| compound | space group | case | method | remark | result |
|---|---|---|---|---|---|
| Co3Pd2Ni3 | Pmmm | - | DFT-PBEsol | - | net magnetic moment μ 1.03 μB/atom |
| Co6Ni3Cu | Amm2 | - | EAM (force field) | - | bulk elastic modulus 174 GPa |
| SnHg3Se4 | Pmn21 | - | rev-vdW-DF2 | doubtful: it includes the strain energy of another functional's geometry | ΔEf -0.12 eV atom⁻¹ |
| TaAlB | Cmcm | (100) surface, 6.6 Å film | HISS | - | calculated bandgap 0.00 eV |
| Mg2Ga2S2Se3 | P-3m1 | atomically thin sheet, 1 layer | TM | - | harmonic mean of the directional hole effective masses 0.394 m₀ |
| Y2Ga4ScAlN8 | Amm2 | - | rSCAN | doubtful: it includes the strain energy of another functional's geometry | ΔEf -1.08 eV atom⁻¹ |
| Cd2Zn3S2Te3 | R3m | (11-20) surface, 4.2 Å film | DFT-PBEsol | - | IP 5.61 eV |
| IrSn2 | Fm-3m | W atom occupying a Sn lattice site (W_Sn), 1 in 16 | HSE03 | - | D(E) averaged from about 0.4 eV below to about 0.4 eV above EF 0.305 states/eV per atom |
| RuNi2Cu2Al5 | Amm2 | - | optB88-vdW | - | calculated bandgap 0.00 eV |
| Rb2NiCl5 | I4mm | Sr atom occupying a Rb lattice site (Sr_Rb), 1 in 8 | WC | doubtful | calculated widest gap in the density of states around EF 0.403 eV |
| BaPt4B4 | I4/m | Al atom occupying a B lattice site (Al_B), 1 in 12 | DFT-r2SCAN | - | energy of substitution -0.62 eV |
| In3Sn | I4/mmm | - | DFT-r2SCAN | - | cell parameter a 4.625 Å; unit-cell edge length c 9.919 Å; crystal density 7.248 g/cm3; average nearest-neighbor distance 3.271 Å; shortest interatomic distance 3.271 Å |